Simulation summary

1. AuCuSn8 [C222, orthorhombic]: PBE (remark: without LO-TO splitting) ω_max(Γ) 147 cm-1
2. Mg2SnBr6 [C2/m]: PET-MAD-S 1.6+D3(BJ) (machine-learned potential) (remark: without LO-TO splitting) ω_max(Γ) 283 cm-1
3. HgInAlO4 [R3m, rhombohedral]: PBE (remark: without LO-TO splitting) ω_max(Γ) 647 cm-1
4. Zn5S2Se2Te [I-4m2, tetragonal]: PET-OMat-S (machine-learned potential) (remark: without LO-TO splitting) ω_max(Γ) 289 cm-1
5. Sb4Se3Te3 [C2/m, monoclinic]: PET-OMat-S+D3(BJ) (machine-learned potential) (remark: without LO-TO splitting) ω_max(Γ) 184 cm-1
6. Y2Sc2InN5 [C2/m, monoclinic]: PET-MAD-S 1.6+D3(BJ) (machine-learned potential) (remark: without LO-TO splitting) ω_max(Γ) 602 cm-1
7. Al2PAs [R3m, rhombohedral]: PBE+D3(BJ) (remark: without LO-TO splitting) ω_max(Γ) 427 cm-1
8. zinc silicon nitride (ZnSiN2) [P3m1, trigonal]: PET-MAD-S 1.6 (machine-learned potential) (remark: without LO-TO splitting) ω_max(Γ) 1021 cm-1
9. CuAl5 [P2/m]: EAM (force field) (remark: without LO-TO splitting) ω_max(Γ) 399 cm-1
10. Cd2Zn3S3Te2 [R3m, rhombohedral]: PBE (remark: without LO-TO splitting) ω_max(Γ) 303 cm-1
11. Ga2AlPAs2 [Imm2, orthorhombic]: PET-MAD-S 1.6 (machine-learned potential) (remark: without LO-TO splitting) ω_max(Γ) 406 cm-1
12. C [R-3m]: LDA (remark: without LO-TO splitting) ω_max(Γ) 1616 cm-1 [experimental value: C (diamond, Fd-3m): highest zone-centre phonon 1332 cm⁻¹ (single crystal, T2g, Raman)]
13. CoCuAl3 [P3m1, trigonal]: PBEsol (remark: without LO-TO splitting) ω_max(Γ) 383 cm-1
14. Ga5AsSb4 [I-4m2, tetragonal]: PBE (remark: without LO-TO splitting) ω_max(Γ) 231 cm-1
15. PdNiAlBi [Pmn2_1, orthorhombic]: PBE (remark: without LO-TO splitting) ω_max(Γ) 279 cm-1
16. Cd2Zn3Se2Te3 [R3m, rhombohedral]: Stillinger-Weber (force field) (remark: without LO-TO splitting) ω_max(Γ) 300 cm-1
17. WMoSi4 [C2/m]: MACE-MPA-0 (machine-learned potential) (remark: without LO-TO splitting) ω_max(Γ) 400 cm-1
18. Ga4AlPAs4 [Imm2, orthorhombic]: MACE-MPA-0 (machine-learned potential) (remark: without LO-TO splitting) ω_max(Γ) 389 cm-1
19. MnCoB2 [Pmn2_1, orthorhombic]: SevenNet-0 (machine-learned potential) (remark: without LO-TO splitting) ω_max(Γ) 739 cm-1
20. HfTiAs2Br2 [Pm, monoclinic]: MACE-MPA-0+D3(BJ) (machine-learned potential) (remark: without LO-TO splitting) ω_max(Γ) 233 cm-1
21. HfTa2C3 [P-3m1, trigonal]: PBE (remark: without LO-TO splitting) ω_max(Γ) 645 cm-1
22. WAlN2 [P3m1, trigonal]: PBEsol (remark: without LO-TO splitting) ω_max(Γ) 774 cm-1
23. CsNaF2 [R-3m, rhombohedral]: PBEsol (remark: without LO-TO splitting) ω_max(Γ) 265 cm-1
24. ZrTa4C5 [C2/m]: PET-MAD-S 1.6 (machine-learned potential) (remark: without LO-TO splitting) ω_max(Γ) 636 cm-1